| formula | system | functional | remark | initial-state N 1s binding-energy shift caused by the defect (one atom 2.1 Å from the defect's centre) [eV] | initial-state N 1s binding-energy shift caused by the defect (mean over 2 atoms 2.2 Å from the defect's centre) [eV] | initial-state N 1s binding-energy shift caused by the defect (one atom 2.3 Å from the defect's centre) [eV] | initial-state Ga 2p binding-energy shift caused by the defect (one atom 3.0 Å from the defect's centre) [eV] | initial-state Ga 2p binding-energy shift caused by the defect (mean over 6 atoms 3.1 Å from the defect's centre, the lower in value of 2 sorts there) [eV] | initial-state Ga 2p binding-energy shift caused by the defect (mean over 2 atoms 3.1 Å from the defect's centre, the higher in value of 2 sorts there) [eV] |
|---|---|---|---|---|---|---|---|---|---|
| Al<sub>2</sub>O<sub>3</sub>-on-GaN heterostructure with (0001) substrate orientation | Ga vacancy (charge -3; 4.2 Å into the GaN from the interface at the N face (000-1) of GaN; nearest its centre are N at 2.1 Å, N at 2.2 Å and N at 2.2 Å) in a stack | PBEsol on HSE06 geometries | atoms' shifts narrowly missed their lab check; one small model of the interface; the glass has partly ordered | -2.46 | -2.43 | -2.34 | -1.37 | -1.32 | -1.27 |